First-principles data

binary-encounter-Bethe (BEB) theory on Hartree-Fock orbitals with an ωB97M-V threshold gives gaseous AlH2(SMe) (name: dihydrido(methanethiolato)aluminium) (remark: not checked against measurements) a total electron-impact ionization cross section at the peak of 10.5 Å² and an electron energy at the ionization cross section maximum of 62 eV.

RPBE predicts that Cl2 on p(2×1)-O/W(110), 0.5 ML O in threefold hollows (coverage 0.88 per nm², reacted: split into 2 × Cl (on W), 1 Cl-Cl bond opened) has a length of the shortest adsorbate-to-surface Cl-W bond of 2.50 angstrom.